TM predicts that the (100) surface of Hf3Sb (I-4) (11.1 Å film) (remark: doubtful: it includes the strain energy of another functional's geometry) has a surface energy of 2.02 J/m2.
HSE06 predicts that the (010) surface of CaWO4 (P2/c) (11.5 Å film) has a surface energy of 0.35 J/m2.
HISS gives the (0001) surface of YLuO3 (R-3, rhombohedral) (slab thickness = 14.9 Å) (remark: doubtful: it includes the strain energy of another functional's geometry) a surface energy of 1.62 J/m2.
HSE12s predicts that the (110) surface of V2CoPd (P4/mmm) (5.5 Å film) (remark: doubtful: it includes the strain energy of another functional's geometry) has a surface energy of 2.41 J/m2.
SG4 predicts that the (0 1 0) surface of Bi2Te2Se (P21/m, monoclinic) (slab thickness = 8.7 Å) (remark: doubtful: it includes the strain energy of another functional's geometry) has a surface energy of 0.31 J/m2.
HSE06 predicts that the (1 0 0) surface of InGa2P3 (C2/m, monoclinic) (slab thickness = 11.9 Å) has a surface energy of 0.80 J/m2.
HSE06 gives the (100) surface of Al2BP3 (Imm2) (9.0 Å film) a surface energy of 0.92 J/m2.
r2SCAN gives the (110) surface of Ti3Nb2Ru5 (P4/mmm) (4.3 Å film) a surface energy of 2.35 J/m2.
SevenNet-0 (machine-learned potential) predicts that the (11-20) surface of Ga3N2P (P3m1, trigonal) (slab thickness = 10.2 Å) has a surface energy of 0.34 J/m2.
LDA predicts that the (1 1 0) surface of Mg2ZrTi (P4mm, tetragonal) (slab thickness = 6.3 Å) (remark: doubtful: it includes the strain energy of another functional's geometry) has a surface energy of 1.39 J/m2.
HSE06 predicts that the (0 1 0) surface of BaPt2GeBi (P21/m, monoclinic) (slab thickness = 4.7 Å) (remark: doubtful: it includes the strain energy of another functional's geometry) has a surface energy of 0.58 J/m2.
HSE06 gives the (1 0 0) surface of Nb6WPd (I4/mmm, tetragonal) (slab thickness = 6.9 Å) (remark: doubtful: it includes the strain energy of another functional's geometry) a surface energy of 2.56 J/m2.
r2SCAN+D3(BJ)-ATM gives the (11-20) surface of TaV3Ga2C2 (P3m1) (7.4 Å film) (remark: doubtful: it includes the strain energy of another functional's geometry) a surface energy of 2.98 J/m2.
WC predicts that the (1 1 0) surface of LaAgInGa (F-43m, cubic) (slab thickness = 10.0 Å) (remark: doubtful: it includes the strain energy of another functional's geometry) has a surface energy of 0.91 J/m2.
r2SCAN+SOC gives the (100) surface of CsCdInP2 (C2/m) (13.7 Å film) a surface energy of 0.28 J/m2.
PBEsol gives the (1 0 0) surface of HfZrNb2Si2 (I4mm, tetragonal) (slab thickness = 7.6 Å) a surface energy of 2.62 J/m2.
PET-MAD-S 1.6 (machine-learned potential) gives the (0 1 0) surface of LaZn2GaGe (Imm2, orthorhombic) (slab thickness = 8.6 Å) a surface energy of 0.96 J/m2.
PET-MAD-S 1.6 (machine-learned potential) predicts that the (1 1 0) surface of Sc2RhZn (Fm-3m, cubic) (slab thickness = 6.9 Å) has a surface energy of 1.46 J/m2.
HSE06 gives the (11-20) surface of Ga4BP4Sb (R3m, rhombohedral) (slab thickness = 7.6 Å) (remark: doubtful: it includes the strain energy of another functional's geometry) a surface energy of 0.43 J/m2.
PBEsol predicts that the (110) surface of ScPt2In (Fm-3m) (11.5 Å film) has a surface energy of 1.24 J/m2.
SevenNet-0 (machine-learned potential) gives the (1 1 1) surface of L12 Pd3Ag (slab thickness = 6.8 Å) a surface energy of 1.24 J/m2.
MACE-MPA-0 (machine-learned potential) gives the (11-20) surface of Ag2Cu5 (R-3m, rhombohedral) (slab thickness = 5.3 Å) a surface energy of 1.07 J/m2.
PBEsol predicts that the (0 1 0) surface of CdSbO2Cl (P21/m, monoclinic) (slab thickness = 10.0 Å) has a surface energy of 0.53 J/m2.
optB88-vdW predicts that the (1 0 0) surface of Ru2GeSi (P21, monoclinic) (slab thickness = 9.5 Å) (remark: doubtful: it includes the strain energy of another functional's geometry) has a surface energy of 1.94 J/m2.